Calculated properties

According to WC, Sr4In2Ge2BiAs [Pm, No. 6] has a D(E) averaged from about 0.2 eV below to about 0.2 eV above EF of 0.110 states/eV per atom.
According to PBEsol, CrRh4 intermetallic [I4/m, No. 87] (biaxially strained by -1% in the (001) plane) has a D(E) averaged from about 0.2 eV below to about 0.2 eV above EF of 1.105 states/eV per atom, a near-EF spin polarization of 11.07 %, a maximum local spin moment of 1.481 μ_B, an E_strain of 3.655 meV/atom and an average in-plane normal stress (+ tensile, − compressive) of -4.419 GPa.
According to PBEsol, CrNi3 intermetallic [R-3m, No. 166] has a D(E) averaged from about 0.4 eV below to about 0.4 eV above EF of 1.255 states/eV per atom, a near-EF spin polarization of 57.61 % and a maximum local spin moment of 1.908 μ_B.
According to HSE06, Ni2InCuSn4 [P-3m1] has a calculated band gap of 0.00 eV.
According to DD-r²SCANH, Li3ClI2 [Imm2, No. 44] has a calculated minimum direct band gap of 6.697 eV.
According to OFR2, calcium sulfide (CaS2) [Pa-3, No. 205] has a hole effective mass (harmonic mean over directions) of 1.097 m0.
At the PBEsol level, potassium tantalum niobium nitride (K4TaNb3N8) [P-4, No. 81] shows a conduction-band effective mass of 0.99 m0.
According to HSE06+D3, Cd2Al2Se3Te2 [P-3m1] (on the lattice of Mg2Al2Se3Te2) has a calculated band gap of 1.70 eV.
According to PBEsol, GePb5C2 [Pm, No. 6] has a ρ_calc of 8.816 g cm⁻³, a mean nearest-neighbour distance of 2.325 Å, a unit-cell parameter a of 8.003 Å, a b-axis lattice constant of 3.406 Å, a unit-cell parameter c of 8.540 Å and a conventional unit-cell parameter β of 113.6 °.
As measured, Kr (solid, Fm-3m) at ambient pressure has an electron mass of 0.5 m_e (from Wannier series of methyl iodide impurity, impurity absorption spectra). According to TM, Kr [Fm-3m] (at 4.5 GPa) has a conduction-band effective mass of 0.38 m0.
At the optB88-vdW level, CaLa2Zn6 [P6/mmm] shows a D(E) averaged from about 0.2 eV below to about 0.2 eV above EF of 0.723 states/eV per atom.
According to PBEsol, NaSbO2 [C2/c, No. 15] has a lowest ω_opt(Γ) (< 0 if imaginary) of 68.49 cm⁻¹.